Crystal	System	Functional	Remark	Overall barrier (largest rise from any state to a later one, desorption included) [eV]
α-cristobalite SiO2(101) with 4.9 Q3 silanols (single Si-OH) per nm²	reaction Al-O-H* + Hf(NMe2)4 → Al-O-Hf(NMe2)3* + HNMe2 (next cycle's ligand exchange; following O-H* + AlMe3 → O-AlMe2* + CH4 and then O-AlMe2* + H2O → O-AlMe(OH)* + CH4 and then O-AlMe(OH)* + H2O → O-Al(OH)2* + CH4; the grafted Al is bonded to one O and one OH of the surface), 1.63 nm² slab cell	HSE06-D3(BJ)//r2SCAN+rVV10	r2SCAN+rVV10 missed its lab check on barriers; a barrierless path may exist; a higher saddle may lie on the way; a lower path may exist; other bonds change too; the path ends above the lowest product, and the step's own rise may be far lower; the starting surface has a lower form	1.54